formula & symmetry & functional & lowest Γ-point phonon frequency excluding acoustic modes (imaginary reported as negative) [cm-1] \\
\hline
rhombohedral SnSrS2 & No. 166 & DFT-r2SCAN & 28.84 \\
tetragonal Ni2TaMg & No. 123 & HSEsol & 141.2 \\